{"compound": "Al4BP5", "space_group": "R3m", "method": "HSE", "computed band gap [eV]": 1.88}
{"compound": "rhombohedral AlGaSb₂S₆", "space_group": "R3m", "method": "r2SCAN+D3(BJ)", "remark": "without LO-TO splitting", "top optical phonon [cm⁻¹]": 394}
{"compound": "Cs2PdS2", "space_group": "Immm", "method": "GGA-PBEsol", "transverse speed of sound in a polycrystal [km/s]": 1.709, "elastic Debye temperature [K]": 187.6}
{"compound": "hexagonal AgNaTe", "space_group": "P6₃/mmc", "method": "r²SCAN", "volume [Å³ per atom]": 26.3}
{"compound": "rhombohedral CuGePS", "space_group": "R3m", "system": "on the lattice of CuGePSe", "method": "HSE", "remark": "doubtful", "computed smallest direct gap [eV]": 0.266}
{"compound": "hexagonal Ga₅Si", "space_group": "P6̄2m", "system": "on the lattice of Al5Si", "method": "r²SCAN", "mean distance to the nearest neighbour [Å]": 2.779, "mean distance from the Ga site to its 12 nearest neighbours [Å]": 2.805}
{"compound": "orthorhombic Mo₉Ti₂Ta", "space_group": "Immm", "method": "r²SCAN", "volume [Å³ per atom]": 15.7}
{"compound": "Pd2Si", "space_group": "I4/mmm", "method": "vdW-DF2", "remark": "without LO-TO splitting", "top optical phonon [cm⁻¹]": 245}